PBEsol run on ordered BiBr₀.₅ICl₁.₅, atomically thin sheet finished: average nearest-neighbor distance = 2.814 Å, thickness t measured between outermost atomic centres = 3.594 Å, unit-cell parameter a = 7.268 Å, length of lattice vector b = 12.48 Å, average distance from I to its 2 nearest neighbors = 3.057 Å, average distance from Cl to its 2 nearest neighbors = 2.734 Å
r2SCAN run on CaMg2 in P63/mmc, (10-10) surface, 10.8 Å film finished: average nearest-neighbor distance = 3.228 Å, film thickness t from the outermost nuclear positions = 9.086 Å, minimum interatomic distance = 3.062 Å
PBEsol run on NiCoIrSi₆ in I4mm, (100) surface, 7.7 Å thick film finished: average nearest-neighbor distance = 2.307 Å, film thickness t from the outermost nuclear positions = 6.037 Å, minimum interatomic distance = 2.248 Å
PBE run on alpha-Fe, (001) surface, 5.7 Å thick film finished: average nearest-neighbor distance = 2.439 Å, film thickness t from the outermost nuclear positions = 4.289 Å, minimum interatomic distance = 2.439 Å